Simulation summary

formula, symmetry, system, observed, method, remark, result
Si0.5Ge0.5(100)-(2×1):H (1 H per dimer atom), -, "reaction PCl3 → PCl2* + Cl* (opening one of the surface's Si-Ge bonds), 1.22 nm² surface unit cell", -, optB88-vdW//r2SCAN+rVV10, r2SCAN+rVV10 missed its lab check on barriers; a lower path may exist; one random arrangement of the alloy, activation barrier from the adsorbed state 1.33 eV; ΔE_TS (vs. separated reactants) 0.89 eV
"Mo(PF3)4(a) → Mo(PF3)3(a) + PF3(a) at the Si-terminated MoSi2(112) surface, tetragonal polymorph", -, -, -, harmonic transition-state theory on optB88-vdW//rev-vdW-DF2, the same calculation in rev-vdW-DF2 missed its lab check on barriers, "log10 of the site-normalized backward rate constant in s⁻¹ at unit coverages, 300 °C 6.6"
gaseous Hf(EtCp)⁻, -, "triplet, anion of: (ethylcyclopentadienyl)hafnium", -, ωB97X-D3(BJ), a ground state's spin is unsure, ZPE 3.765 eV
a-InGaZnO (In:Ga:Zn = 5:1:6), -, "O atom (neighbours Zn at 1.91 Å (which has 4 O), In at 2.12 Å (6 O), In at 2.22 Å (6 O), In at 2.51 Å (6 O)), no defects, quench no. 3, restructured to lower energy, spectral broadening 1 eV, energy calibration based on the experimental peak position of ZnO", -, r2SCAN with half a core hole, such values missed their lab check; a learned potential made the glass, "O K-edge absorption onset at a cross section of 0.25 Mb 531.55 eV; intensity-weighted mean energy of the O K-edge absorption (528–548 eV) 538.30 eV; 1st peak energy in O K-XANES (of 4 peaks) 533.5 eV; O K-edge absorption peak energy (2nd of 4 peaks) 537.3 eV; O K-edge XAS peak energy E_peak (3rd of 4) 538.7 eV; E_peak (O K-edge XAS, peak 4 of 4) 544.7 eV"
Si dangling bond bonded to three C atoms near the interface between nitrided SiO2 and the polar faces of 4H-SiC, -, "0.7 Å into the 4H-SiC from interface 1, the Si face, (0001), of 4H-SiC against nitrided SiO2, total charge 0, reaction: Si• + HF → Si-F + H", -, r²SCAN, one path at one site in one model; the reactants have a lower arrangement; not checked against measurements, activation barrier in the forward direction 0.94 eV
"2H-MoTe2 (monolayer, free-standing), defect: CN_Te", -, -, -, rev-vdW-DF2, such values missed their lab check, (1-/2-) charge transition level above the VBM 1.72 eV; (1-/2-) charge transition level below the CBM -0.61 eV; defect level ε(-1/-2) with respect to the vacuum level -3.36 eV
tetragonal Zr2Ag, I4/mmm, -, a = 3.253 Å (C11b), r²SCAN, -, cell parameter a 3.257 angstrom; lattice constant c 12.044 angstrom
removal of one iodine atom from an isolated RuI(CO)4 molecule to leave Ru(CO)4, -, -, -, ωB97M-V//ωB97X-D3(BJ), not checked against measurements, energy required to break the bond at T = 0 K 1.94 eV
(11-20) slab in vacuum with 10 cation layers cleaved from bulk wurtzite ZnO (space group P6_3mc), -, "4 H2O(ads) per side per cell, cell area 29 Å²", -, r2SCAN+rVV10, not checked against measurements; some molecules are loosely bound and turn easily; sensitive to the arrangement of H, "magnitude of the vacuum-level step across the film 0.00 eV; ΔIP vs. bare film (bulk VBM reference, mean of both surfaces) 0.14 eV"
transition state of the gas-phase reaction Hf(CH3O)3Cp + SiH3NHSiH3 → Hf(N(SiH3)2)(CH3O)3 + CpH, -, singlet path; second reactant: a molecular model of an imide bridge; surface modeled: silicon nitride, -, ωB97X-D3(BJ), -, magnitude of ν_imag 1227 cm⁻¹; Hf–Si bond length (additional bond between the reactants) 3.04 angstrom; Mayer bond order of the extra hafnium–silicon bond connecting the two reactant fragments 0.13; sum of Hirshfeld atomic charges Σq over the fragment from reactant 1 0.06 e
the reaction cyclo[C(CHC)CCHCHCH]* → cyclo[C(CHC)CCCHCH]* + H* on Rh(211), -, -, -, RPBE//rev-vdW-DF2, not checked against measurements, "energy change of the surface reaction, each species adsorbed on its own 0.15 eV"
Si-I, -, "(Ge_Si + N_Si) complex, charge 0, spin 1/2, about C3v symmetry, nucleus: Si with 4 Si at 2.35 to 2.36 Å, 7.8 Å from the atom with the most spin, mean of 3 alike", -, HSE06, sensitive to the k-mesh, net unpaired spin inside the atomic Voronoi polyhedron 0.003 electrons; s-orbital spin population in the atom's PAW sphere 0.001 electrons; net p-electron spin within the atom's projector augmented-wave sphere 0.001 electrons
an O vacancy near the interface of HfO2 on GaN(0001), -, "2.5 Å into the amorphous HfO2 from interface 1, the Ga face, (0001), of GaN against HfO2, at a site bonded to 3 Hf", -, HSE06, one site in one model, M_tot (spin) for charge state +2 0.00 Bohr magnetons; minimum Hf–Hf distance across the vacancy (q = +2) 3.67 angstrom
B1 MgO, -, "H_i, charge +1, atom: O with 1 H at 0.98 Å and 6 Mg at 2.17 to 2.29 Å, 1.0 Å from the defect", -, r2SCAN ΔSCF, such values missed their lab check; r2SCAN's shift here is over 25% off that measured for like bonds, ΔBE(O 1s) vs. defect-free bulk 3.27 eV; O 1s initial-state CLS vs. defect-free bulk 2.94 eV; ΔE_B(O 1s) due to final-state effects (vs. the pristine host) 0.33 eV
a shorted capacitor of tetragonal (P4mm) BaTiO3 (001) between Fe(001) electrodes, -, "17 cation planes thick, ending in TiO2, bcc Fe strained to fit the film, abrupt single-domain model", -, PBEsol with a finer k-mesh on r2SCAN+rVV10 geometries, "the same calculation in r2SCAN+rVV10 missed its lab check; carriers spilled into the film in r2SCAN+rVV10, so barriers and fields reflect a pinned band edge, not the interface; includes any change in the interface's bonding", change in electron barrier height on polarisation reversal (pointing away from the electrode minus towards it) 0.23 eV
"dissociation of aqueous [Sb(H2PO4)(OH)2(H2O)2] into [Sb(HPO4)(OH)2(H2O)]⁻, H⁺ and H2O", -, "ligand, in any protonation state: phosphate", -, ωB97M-V/SMD//B3LYP-D4 with no outer waters and a literature proton hydration energy, this method missed its lab check; the method's mean absolute error on like measurements is 4.1 log units, negative base-10 logarithm of the acid dissociation constant at 25 °C 2.1; Δ_rG⦵(25 °C) 11.7 kJ/mol